Simulation summary

Sc diffusion by exchange with a vacancy in orthorhombic TiSi in Pnma (Ti-site substitution plus Ti vacancy, b < c < a cell convention) was studied in r²SCAN (remark: not checked against measurements; activation energies built on it missed their lab check), where its diffusion barrier along [010] equals 3.20 eV, its upper limit on the migration energy for diffusion in all three dimensions equals 3.67 eV and its peak energy of the highest impurity–vacancy exchange step, measured from the most strongly bound impurity–vacancy pair equals 3.15 eV.